Computed values

Crystal	Symmetry	Method	Result	experiment
pyrite FeS2	Pa-3	GGA-PBEsol	ΔEf -0.71 eV/atom	formation enthalpy = -178.2 kJ/mol (pyrite, 298.15 K)
LiIrGa	P63/mmc	r²SCAN	total magnetic moment per atom 0.00 μ_B/atom	-
K2NaGaP2	Ibam, #72	r²SCAN	static relative permittivity 11.1	-
As2O3Te2Cl8	I-4, #82	r²SCAN+D4	total magnetic moment per atom 0.00 μ_B/atom	-